{"compound": "rhombohedral MgGa2S4 (magnesium gallium sulfide)", "space_group": "R-3m, No. 166", "method": "r2SCAN+rVV10 with independent particles and HSE06's gap, where absorption reaches 1 per μm", "remark": "0.93 eV above the gap", "photon energy at which the absorption coefficient reaches 1 μm⁻¹ [eV]": 3.22}
{"compound": "rhombohedral Rb2Na2BeP2 (rubidium sodium beryllium phosphide)", "space_group": "R-3m, No. 166", "system": "gap: HSE06, wavelength: 589, thickness: 500", "method": "r2SCAN with independent particles and HSE06's gap, where absorption reaches 1 per μm", "photon energy at which the absorption coefficient reaches 1 μm⁻¹ [eV]": 2.29}
{"compound": "cubic Ba2ZnH6 (barium zinc hydride)", "space_group": "Fm-3m, No. 225", "system": "gap: own, wavelength: 589, thickness: 500", "method": "r2SCAN with independent particles and LDA's gap, where absorption reaches 1 per μm", "remark": "by direct transitions alone, 0.26 eV above the indirect gap", "photon energy at which the absorption coefficient reaches 1 μm⁻¹ [eV]": 1.65}
{"compound": "α-SnSe", "space_group": "Pnma", "method": "r2SCAN with independent particles and G0W0's gap, where absorption reaches 1 per μm", "remark": "by direct transitions alone, 0.19 eV above the indirect gap", "photon energy at which the absorption coefficient reaches 1 μm⁻¹ [eV]": 1.10}
{"compound": "Sr2CuSbI2", "space_group": "R3m", "method": "r2SCAN+rVV10 with independent particles and HSE06's gap, where absorption reaches 1 per μm", "remark": "by direct transitions alone, 0.87 eV above the indirect gap", "photon energy at which the absorption coefficient reaches 1 μm⁻¹ [eV]": 1.95}
{"compound": "hexagonal CsBeAs (cesium beryllium arsenide)", "space_group": "P63/mmc, No. 194", "method": "r2SCAN+rVV10 with independent particles and HSE06's gap, where absorption reaches 1 per μm", "remark": "by direct transitions alone, 0.36 eV above the indirect gap", "photon energy at which the absorption coefficient reaches 1 μm⁻¹ [eV]": 1.39}
{"compound": "wurtzstannite Cu2ZnSnS4", "method": "r2SCAN+rVV10 with independent particles and HSE06's gap, where absorption reaches 1 per μm", "photon energy at which the absorption coefficient reaches 1 μm⁻¹ [eV]": 1.32}
{"compound": "tetragonal AgAlSn2P4 (silver aluminum tin phosphide)", "space_group": "I-4, No. 82", "method": "r2SCAN+rVV10 with independent particles and HSE06's gap, where absorption reaches 1 per μm", "photon energy at which the absorption coefficient reaches 1 μm⁻¹ [eV]": 1.35}
{"compound": "rhombohedral Ba2HfSbO6", "space_group": "R3m, No. 160", "method": "r2SCAN with independent particles and HSE06's gap, where absorption reaches 1 per μm", "remark": "by direct transitions alone, 0.04 eV above the indirect gap", "photon energy at which the absorption coefficient reaches 1 μm⁻¹ [eV]": 3.34}
{"compound": "monoclinic NaBaCuO3 (sodium barium copper oxide)", "space_group": "P2/m, No. 10", "method": "r2SCAN+rVV10 with independent particles and HSE06's gap, where absorption reaches 1 per μm", "remark": "by direct transitions alone, 0.07 eV above the indirect gap", "photon energy at which the absorption coefficient reaches 1 μm⁻¹ [eV]": 2.58}
{"compound": "tetragonal BaS2 (barium sulfide)", "space_group": "I4/mcm, No. 140", "system": "gap: HSE06, wavelength: 589, thickness: 500", "method": "r2SCAN with independent particles and HSE06's gap, where absorption reaches 1 per μm", "remark": "by direct transitions alone, 0.51 eV above the indirect gap", "photon energy at which the absorption coefficient reaches 1 μm⁻¹ [eV]": 2.89}
{"compound": "tetragonal LiCuO (lithium copper oxide)", "space_group": "I4/mmm, No. 139", "method": "an independent-particle absorption spectrum (r2SCAN, shifted to HSE06's gap)", "remark": "by direct transitions alone, 0.67 eV above the indirect gap", "photon energy at which the absorption coefficient reaches 1 μm⁻¹ [eV]": 3.01}
{"compound": "Rb2CuTaS4", "space_group": "Fddd", "method": "r2SCAN+rVV10 with independent particles and HSE06's gap, where absorption reaches 1 per μm", "remark": "by direct transitions alone, 0.35 eV above the indirect gap", "photon energy at which the absorption coefficient reaches 1 μm⁻¹ [eV]": 3.29}
{"compound": "trigonal MgGa2Se4 (magnesium gallium selenide)", "space_group": "P-3m1, No. 164", "method": "r2SCAN+rVV10 with independent particles and HSE06's gap, where absorption reaches 1 per μm", "remark": "0.96 eV above the gap", "photon energy at which the absorption coefficient reaches 1 μm⁻¹ [eV]": 2.23}
{"compound": "tetragonal SnClF", "space_group": "P4/nmm, No. 129", "method": "r2SCAN+rVV10 with independent particles and HSE06's gap, where absorption reaches 1 per μm", "remark": "by direct transitions alone, 1.00 eV above the indirect gap", "photon energy at which the absorption coefficient reaches 1 μm⁻¹ [eV]": 4.25}
{"compound": "CaSeBr", "space_group": "P21/c", "method": "an independent-particle absorption spectrum (r2SCAN, shifted to HSE06's gap)", "remark": "by direct transitions alone, 0.56 eV above the indirect gap", "photon energy at which the absorption coefficient reaches 1 μm⁻¹ [eV]": 2.08}